| crystal | space group | functional | B_0 [GPa] |
|---|---|---|---|
| ordered Sc0.8In0.2N | C2/m, No. 12 | SevenNet-l3i5+D3(BJ) (machine-learned potential) | 203 |
| ordered Sr0.5Ca0.5ZrO3 | P4/mmm, No. 123 | rigid-ion Morse (force field) | 184 |